an isolated pair of neutral S and Co atoms, lowest electronic state found, relative to the separate atoms by scalar-relativistic LDA (remark: not checked against measurements) → interaction energy at a separation of 0.5 Å 828.8 eV, interaction energy at a separation of 0.6 Å 477.2 eV, interaction energy at a separation of 0.7 Å 269.6 eV, interaction energy at a separation of 0.8 Å 149.4 eV, interaction energy at a separation of 0.9 Å 85.25 eV, interaction energy at a separation of 1 Å 50.10 eV